Q: What does rev-vdW-DF2 give for WMo3Se8 (Pmm2) (-2.4% biaxial strain in the (010) plane)?
A: The volume per atom is 19.8 Å3/atom.